DFT results

MgCu2-type Al2Sr(110) surface (outermost layer Al, subsurface SrAl) was studied in r²SCAN, where its vacuum work function equals 4.0 eV. BiFeO4(100) surface in #109 (outermost layer O, subsurface BiFeO2) was studied in r²SCAN, where its vacuum work function equals 6.4 eV. Within r²SCAN, CaSi2Zn2(101) surface in #139 (outermost layer Ca, subsurface Zn) is found to have a vacuum work function of 2.6 eV. AlFeMn2(100) surface in #47 (outermost layer MnAl, subsurface MnFe) was studied in r²SCAN, where its vacuum work function equals 4.2 eV. Within r²SCAN, the (111) surface of Ba3TaO6 in C2/m (ending in O over O, O and Ba) is found to have a vacuum work function of 5.0 eV. AgAl6Sr(100) surface in #123 (outermost layer 4 Al, subsurface SrAgAl2) was studied in r²SCAN, where its vacuum work function equals 4.6 eV. Within r²SCAN, Cu4Si6Zr3(001) surface in #139 (outermost layer a half-occupied layer of Si, subsurface Zr) is found to have a vacuum work function of 4.7 eV. La2P3Pd4(101) surface in #119 (outermost layer a half-occupied layer of La, subsurface Pd) was studied in r²SCAN, where its vacuum work function equals 2.9 eV. Co3Ta(01-12) surface in #166 (outermost layer TaCo, subsurface 2 Co) was studied in r²SCAN, where its vacuum work function equals 4.9 eV. Within r²SCAN, Co2La3Zn2(100) surface in #12 (outermost layer a half-occupied layer of Co, subsurface a half-occupied layer of La and Zn) is found to have a vacuum work function of 3.1 eV. Within r²SCAN, Al9BaIr(10-10) surface in #194 (outermost layer 2 Ba, subsurface Al) is found to have a vacuum work function of 2.1 eV. Within r²SCAN, the (001) surface of Tb2CoGa8 in P4/mmm (ending in TbGa over 2 Ga) is found to have a vacuum work function of 3.5 eV. The (11-21) surface of URhIn in P-62m (ending in RhIn over U) was studied in r²SCAN, where its vacuum work function equals 3.9 eV. Within r²SCAN, Al3Dy2Si2(001) surface in #12 (outermost layer Si, subsurface Dy) is found to have a vacuum work function of 3.8 eV. Within r²SCAN, EuGe2Ru2(101) surface in #139 (outermost layer a half-occupied layer of Eu, subsurface Ru) is found to have a vacuum work function of 3.5 eV. Within r²SCAN, ordered Y2Mg0.5Zn0.5Ag(0001) surface in #166 (outermost layer a half-occupied layer of Mg, subsurface Y) is found to have a vacuum work function of 3.1 eV. The (110) surface of Hf2NbSi2 in P4/mbm (ending in Si over Hf2Si2) was studied in r²SCAN, where its vacuum work function equals 4.7 eV. Within r²SCAN, C2NbTi(0001) surface in #166 (outermost layer a half-occupied layer of Ti, subsurface C) is found to have a vacuum work function of 2.9 eV. Ir2LaSi2(001) surface in #139 (outermost layer Si, subsurface 2 Ir) was studied in r²SCAN, where its vacuum work function equals 4.7 eV. The (10-10) surface of NbGe2 in P6222 (ending in Nb over 2 Ge) was studied in r²SCAN, where its vacuum work function equals 3.8 eV. InIrY4(100) surface in #216 (outermost layer 2 Ir, subsurface 2 Y) was studied in r²SCAN, where its vacuum work function equals 3.4 eV. Within r²SCAN+rVV10, BiLa2N(101) surface in #129 (outermost layer La, subsurface N) is found to have a vacuum work function of 1.8 eV. The (101) facet of strontium pernitride (SrN2) in #139 (outermost layer Sr, subsurface N) was studied in r²SCAN, where its vacuum work function equals 3.3 eV. Within r²SCAN, AgAuO4Sr2(201) surface in #12 (outermost layer O, subsurface Sr2AgAuO2) is found to have a vacuum work function of 3.9 eV.